Calculated properties

Q: What does GGA-PBEsol give for Ca1 O1 Sr3 (Pm$\bar{3}$m, #221)?
A: The lowest q = 0 optical phonon frequency ν$_{opt}$ (minus sign if imaginary) is -82.84 cm-1.

Q: What does EAM (force field) give for Ag3 Ni12 Pd1 (P4/mmm, #123)?
A: The lowest q = 0 optical phonon frequency ν$_{opt}$ (minus sign if imaginary) is 54.77 cm-1.

Task: estimate the GGA-PBEsol result for caesium hexafluoroplatinate(IV) (Fm$\bar{3}$m, #225).
Answer: lowest q = 0 optical phonon frequency ν$_{opt}$ (minus sign if imaginary) 58.87 cm-1, mean electronic dielectric constant ε$_{∞}$ 2.344, static refractive index n(0) averaged over directions 1.531 and signed birefringence (n$_{ε}$ − n$_{ω}$) 0.000
In experiments on Cs2PtF6 (P-3m1), the refractive index is 1.573 (single crystal, middle principal value).

Task: estimate the PET-OMat-S (machine-learned potential) result for Al1 Cr8 (I4/mmm, #139).
Answer: lowest q = 0 optical phonon frequency ν$_{opt}$ (minus sign if imaginary) 178.6 cm-1

Task: estimate the PET-OMat-S (machine-learned potential) result for Ag1 P1 S3 (Immm, #71).
Answer: lowest q = 0 optical phonon frequency ν$_{opt}$ (minus sign if imaginary) -89.00 cm-1

Q: What does Stillinger-Weber (force field) give for Hg2 Se7 Zn5 (I$\bar{4}$m2, #119)?
A: The lowest q = 0 optical phonon frequency ν$_{opt}$ (minus sign if imaginary) is 32.11 cm-1.

Q: What does PET-MAD-S 1.6 (machine-learned potential) give for Ca2 N2 Sr1 (P$\bar{3}$m1, #164)?
A: The lowest q = 0 optical phonon frequency ν$_{opt}$ (minus sign if imaginary) is 99.07 cm-1.

Task: estimate the r²SCAN+rVV10 result for carbon dioxide (P4$_{2}$/mnm, #136) (under 6 GPa pressure).
Answer: lowest q = 0 optical phonon frequency ν$_{opt}$ (minus sign if imaginary) 162.7 cm-1

Task: estimate the optPBE-vdW result for RhCu (I41/amd).
Answer: lowest q = 0 optical phonon frequency ν$_{opt}$ (minus sign if imaginary) 148.8 cm-1

Task: estimate the PET-OMat-S (machine-learned potential) result for As1 Nb1 Ti1 (P4/nmm, #129).
Answer: lowest q = 0 optical phonon frequency ν$_{opt}$ (minus sign if imaginary) 77.23 cm-1

Q: What does PET-OMat-S (machine-learned potential) give for Cr3Hf4 (I4/mmm)?
A: The lowest q = 0 optical phonon frequency ν$_{opt}$ (minus sign if imaginary) is 36.24 cm-1.

Q: What does HSE06+D3(BJ) give for As1 Ba1 Ru1 (P4/nmm, #129)?
A: The lowest q = 0 optical phonon frequency ν$_{opt}$ (minus sign if imaginary) is 69.33 cm-1.

Task: estimate the MACE-MPA-0 (machine-learned potential) result for Mn1 Pt2 (I4$_{1}$/amd, #141).
Answer: lowest q = 0 optical phonon frequency ν$_{opt}$ (minus sign if imaginary) 47.40 cm-1

Q: What does PET-OMAD-S+D3(BJ) (machine-learned potential) give for C8H6I4 (P-1) (at 6 GPa)?
A: The lowest q = 0 optical phonon frequency ν$_{opt}$ (minus sign if imaginary) is 46.45 cm-1.

Task: estimate the GGA-PBEsol result for Ba3 O4 Zn1 (Amm2, #38).
Answer: lowest q = 0 optical phonon frequency ν$_{opt}$ (minus sign if imaginary) -88.84 cm-1, mean electronic dielectric constant ε$_{∞}$ 4.112 and static refractive index n(0) averaged over directions 2.028

Q: What does GGA-PBEsol give for Ni3 Pd1 Pt4 (I4/mmm, #139)?
A: The lowest q = 0 optical phonon frequency ν$_{opt}$ (minus sign if imaginary) is 82.91 cm-1.